Crystal & Space group & experiment & Theory & Formation energy [eV/atom] \\
\hline
Cu2Se & P4212 & Cu2Se (α): formation enthalpy -59.3 kJ/mol, or -0.205 eV/atom (298.15 K, direct synthesis calorimetry) & r2SCAN meta-GGA & -0.1 \\